a mean-field microkinetic model on RPBE//rev-vdW-DF2 (worse than guessing on published processes) predicts that thermal CoAl ALD (starting surface: Al/Co-terminated CoAl(110), precursor order: CoCl2, AlH3(N(CH3)3)) (doses: 10 Pa for 2 s then 100 Pa for 10 s, with 5 s purges) (remark: this model missed its lab check; growth from the precursor alone may be false; growth; the amount may depend on the film's assumed reach; the co-reactant alone keeps depositing its own metal; the cycles swing, perhaps falsely, and their mean is taken) has a net Al gain per ALD cycle at a substrate temperature of 100 °C of 26 atoms/nm² and a net Co gain per ALD cycle at a substrate temperature of 100 °C of 28 atoms/nm². a mean-field microkinetic model on optB88-vdW//rev-vdW-DF2 (worse than guessing on published processes) gives RuO4/Al(CH3)3/H2 thermal ALD of RuAl (dosed in that order) on Al-terminated RuAl(100) (doses: 10 Pa for 2 s then 100 Pa for 10 s then 100 Pa for 10 s, with 5 s purges) (remark: this model missed its lab check; saturation is unsure, as dense layers rebuild the surface; no growth of RuAl, with solid Al2O3 favoured; that may be false, as this functional puts deposition too far uphill; not yet steady) a net Al gain per ALD cycle at a substrate temperature of 100 °C of 0.00 atoms/nm², a net Ru gain per ALD cycle at a substrate temperature of 100 °C of 0.011 atoms/nm², a net Al gain per ALD cycle at a substrate temperature of 300 °C of -0.022 atoms/nm² and a net Ru gain per ALD cycle at a substrate temperature of 300 °C of 0.0055 atoms/nm². a mean-field microkinetic model on RPBE//rev-vdW-DF2 (worse than guessing on published processes) predicts that thermal ALD of RhAl on Al/Rh-terminated RhAl(110) from Rh(Me-amd)(CO)2, then Al(CH3)3, then H2 (doses: 10 Pa for 2 s then 100 Pa for 10 s then 100 Pa for 10 s, with 5 s purges, Me-amd: N,N'-dimethylacetamidinate) (remark: this model missed its lab check; growth from the precursor alone may be false; the precursor already loosens a ligand as it lands; the model has no sink for the precursor's carbon, so any that stays limits growth; unlimited, CVD-like growth from an endless supply of gas, off the film's composition, with solid C favoured) has a net Al gain per ALD cycle at a substrate temperature of 400 °C of 0.80 atoms/nm² and a net Rh gain per ALD cycle at a substrate temperature of 400 °C of 40000 atoms/nm². a mean-field microkinetic model on optB88-vdW//rev-vdW-DF2 (worse than guessing on published processes) gives thermal ALD of TiAl on Al-terminated γ-TiAl(110) using sequential pulses of Ti(CH3)Cl3, AlI3 and H2 (doses: 10 Pa for 2 s then 100 Pa for 10 s then 100 Pa for 10 s, with 5 s purges) (remark: this model missed its lab check; growth from the precursor alone may be false; the model has no sink for the precursor's carbon, so any that stays limits growth; saturation is unsure, as dense layers rebuild the surface; no growth of TiAl, with solid TiC favoured; that may be false, as this functional puts deposition too far uphill; not yet steady) a net Al gain per ALD cycle at a substrate temperature of 100 °C of -0.035 atoms/nm² and a net Ti gain per ALD cycle at a substrate temperature of 100 °C of 0.048 atoms/nm².